Calculated properties

At the r2SCAN+U level, rhombohedral MnTi2(PO4)3 in R-3c, No. 167 shows a VBM offset between the two spin channels of 2.31 eV and an onset of opposite-spin states above the bottom of the conduction band of 1.24 eV.
According to r2SCAN+U+rVV10, monoclinic (NH4)2Mn3(P2O7)2·2H2O in P2_1/c, No. 14 has a VBM offset between the two spin channels of 0.09 eV and an onset of opposite-spin states above the bottom of the conduction band of 0.10 eV.
At the r2SCAN+rVV10 level, triclinic C8H16CuN8Ni in P-1, No. 2 shows a VBM offset between the two spin channels of 0.42 eV and an onset of opposite-spin states above the bottom of the conduction band of 0.72 eV.
At the r2SCAN+U level, triclinic Mg2Cr3O8 in P-1, No. 2 shows a VBM offset between the two spin channels of 1.20 eV and an onset of opposite-spin states above the bottom of the conduction band of 1.60 eV.